DFT results

bare (0001) surface of θ-TaN ending in an Ta layer, ordered monolayer of the phosphonic acid C10H6F17O3P (R-PO(OH)2 → RPO3H* + ½ H2, R = 1H,1H,2H,2H-perfluorodecyl)
functional: rev-vdW-DF2
remark: this kind of calculation missed its lab check; at one density or more, a head's P has sunk onto the metal, so it's no plain phosphonate; at one density or more, a packing that reacted further is lower, so the layer may not last; at one density or more, a proton has passed between the heads, so the equation gives their average form
SAM packing density with the lowest energy per adsorbate (2.69 vs 3.36 vs 3.84): 3.84 molecules/nm²